Calculated properties

crystal & space group & system & method & remark & result \\
\hline
Mo(NH$_{2}$)(CO)$_{4}$ on β-Mo$_{2}$N(001) with both Mo and N atoms in the terminating layer & - & - & rev-vdW-DF2 & - & nearest-neighbour Mo_ads–N_surf distance 2.18 Å; shortest molybdenum-molybdenum bond from adsorbate to surface 2.73 Å; nearest-neighbour C_ads–Mo_surf distance 2.15 Å; nearest-neighbour O_ads–Mo_surf distance 2.17 Å; nearest-neighbour N_ads–Mo_surf distance 2.19 Å; longest intra-adsorbate Mo-C bond length 2.17 Å \\
gaseous PtI4 & - & - & PBE0-D3(BJ) & a species has a lower, rearranged form & magnitude of the dipole moment 0.07 D; HOMO energy, E$_{HOMO}$ -7.20 eV; calculated H-L gap 1.61 eV; E$_{ZPVE}$ 5.9 kJ mol⁻¹; entropy at 298 K and standard pressure 448 J/(mol K); harmonic wavenumber of the most intense infrared absorption 227 cm^-1 \\
α-quartz SiO$_{2}$(0001) with a geminal silanol density of 9.7 nm⁻² & - & etch step (*O)SiF3 + H2S(g) → *OH + SiF3(SH)(g) (H2S breaking the last Si-O back bond; once the site has reacted with 1 HF), 1.44 nm² cell & HSE06-D3(BJ)//r2SCAN+rVV10 & - & calculated initial thin-slab band gap including surface states 7.45 eV; slab valence band maximum (VBM) including surface states, relative to vacuum, before reaction -9.12 eV; lowest unoccupied level of the slab relative to the vacuum level before reaction -1.66 eV; calculated gap between the highest occupied and lowest unoccupied levels of the thin slab, surface states included, after the step and loss of any gaseous product 7.42 eV; slab HOMO energy vs. vacuum after reaction, with any gas-phase product removed -9.07 eV; E$_{LUMO}$ − E$_{vac}$ of the slab (after the step, any gaseous product desorbed) -1.65 eV \\
F/PtSi(011), Si-terminated, axes b < a < c & - & 1.58 nm² cell & RPBE//rev-vdW-DF2 & not checked against measurements; the surface itself rearranges; at best metastable in rev-vdW-DF2; may be far too high, as forms that rebuild the surface were set aside & average formation energy per adsorbate with respect to F$_{2}$ gas, 11.4 adsorbates/nm² -3.39 eV \\
clean (110) surface of tungsten & - & reaction MoCl5 → MoCl4* + Cl* at a full inhibitor layer of diethyl sulfide (bound by Et2S → C2H5S* + C2H5*; 2.7 per nm²), less one molecule per cell,, 1.48 nm² cell, gas at 10 Pa & transition-state theory on r2SCAN+rVV10 & not checked against measurements; no saddle was found; the inhibitors move aside, over an unknown barrier; the products lie above the transition state; with estimated vibrations & log₁₀ of the forward reaction rate per surface site (s⁻¹) at 400 °C, back reaction ignored 4.1 \\
amorphous TiO$_{2}$ with 4.1×10¹⁴ OH/cm² & - & HfCl4 adsorbed on a full inhibitor layer of aniline (bound by aniline + OH* → C6H6N* + H2O; 2.7 per nm²), less one molecule per cell,, 1.46 nm² cell & optB88-vdW//r2SCAN+rVV10 & not checked against measurements; one patch of a glass that a learned potential made & adsorption energy of the intact molecule, negative when bound -2.39 eV \\
gas-phase reaction Nb(O)Me3 → Nb(O)Me2 + Me & - & - & a collision-limit estimate on ωB97M(2)//PBE0-D3(BJ) & not checked against measurements; a structure keeps a stray imaginary mode & upper limit of log10 k∞ (k∞ in s⁻¹) at 200 °C -15.8; upper limit of log10 k∞ (k∞ in s⁻¹) at 300 °C -9.9; upper limit of log10 k∞ (k∞ in s⁻¹) at 400 °C -5.7 \\
monoclinic HfO$_{2}$ & P2$_{1}$/c, monoclinic & Co$_\text{Hf}$ defect, net spin 4 μB at charge -1 and 3 μB at charge -2 & HISS & this method missed its lab check & (-1/-2) level relative to the valence band maximum 2.42 eV; (-1/-2) level's depth below the conduction band minimum 4.15 eV \\
Si & - & (N$_\text{i}$–O$_\text{i}$) defect complex, charge +1, Cs symmetry, local vibrational mode: the 3rd highest of 6 & DFT (r2SCAN) & - & ν$_{harm}$ 717 cm^-1; harmonic frequency calculated in the 64-atom host supercell with one k-point 722 cm^-1; harmonic wavenumber after ¹⁴N → ¹⁵N isotopic substitution at the defect N atom 715 cm^-1; harmonic frequency ω with the defect oxygen atom labeled as ¹⁸O instead of ¹⁶O 684 cm^-1; harmonic frequency with one ²⁸Si atom 1.74 Å from the defect's N replaced by ³⁰Si 714 cm^-1 \\
zinc-blende GeSi & F$\bar{4}$3m, cubic & Br$_\text{Ge}$ defect, in the growth that favours it most, with chemical potentials relative to the elements of -1.15 eV for Br and 0 eV for Ge & r2SCAN with HSE06 band edges & not checked against measurements & charge-state +2 formation energy (E$_{F}$ at the VB maximum) 3.79 eV; charge-state -3 formation energy (E$_{F}$ at the VB maximum) 8.49 eV \\
F⁻ formation from gaseous GaF$_{3}$(C$_{2}$H$_{4}$) by electron-induced ion-pair dissociation, leaving GaF$_{2}$(C$_{2}$H$_{4}$)⁺ & - & - & ωB97M-V//ωB97X-D3(BJ) & not checked against measurements & thermochemical onset at 0 K 9.55 eV \\
adlayer of CHC on the Si-terminated (011) surface of MnP-type RhSi (lattice parameters b < a < c) & - & 1.58 nm² cell & rev-vdW-DF2 & not checked against measurements; the surface itself rearranges; lies above a mixture of thinner and denser layers in rev-vdW-DF2 & E$_{f}$ per adsorbate at 5.1 nm⁻² (average, referenced to CH$_{4}$(g) and H$_{2}$(g)) 3.71 eV; E$_{f}$ per adsorbate at 7.6 nm⁻² (average, referenced to CH$_{4}$(g) and H$_{2}$(g)) 3.87 eV \\